Calculated properties

[HSE06 with spin-orbit coupling where it matters, at 300 K] cubic AuAg3Te2 (space group No. 214): density-of-states mass of the holes in HSE06 = 4.97 mₑ
[HSE06 with spin-orbit coupling where it matters, at 300 K] orthorhombic Dy2TeS2 (space group No. 71) (remark: without spin-orbit coupling): density-of-states mass of the holes in HSE06 = 0.76 mₑ